With HSE, we obtain for near-interfacial V_O defect containing 2 added H atoms, a-ZrO2 on a-Al2O3 (d_int = 0.1 Å (in a-Al2O3, from interface #1)) (remark: one site in one model; the glass itself may hold the carrier; this method missed its lab check) a transition level above valence band of amorphous ZrO2 (0/-1) of 4.59 eV.